Computed values

Within DFT-PBEsol, hexagonal BaSrAu₂Sb₂ (space group P6̄m2) is found to have an ωln including spin–orbit interaction of 8.4 meV and a λep⟨(ħω)²⟩ including spin–orbit effects of 17 meV².